With optB86b-vdW, we obtain for polar α-In2Se3-type monolayer In2S3 covered with a monolayer of HfSe2 (1×1/1×1 interface, polar sheet strained to commensurability, its P toward HfSe2, contact on its CN = 4 side) (remark: not checked against measurements) an electrostatic potential difference (top vacuum minus bottom vacuum) of 1.491 V.

Calculations on monolayer PtS2 on a polar monolayer of CuGaP2Se6 (√3×√3 on 1×1 cells, rotated by 30°, the polar layer strained to fit, the polar layer's dipole towards PtS2, which lies on its side with the Cu) with rev-vdW-DF2 (remark: not checked against measurements; the polarity is only the starting one, as the polar layer doesn't keep both) yield an electrostatic potential difference (top vacuum minus bottom vacuum) of -0.471 V.

With HSE06-D3(BJ) on r2SCAN+rVV10 geometries, we obtain for polar α-In2Se3-type monolayer Al2Se3 covered with a monolayer of HfSe2 (1×1/1×1 interface, polar sheet strained to commensurability, its P toward HfSe2, contact on its CN = 4 side) (remark: not checked against measurements) an electrostatic potential difference (top vacuum minus bottom vacuum) of 1.912 V.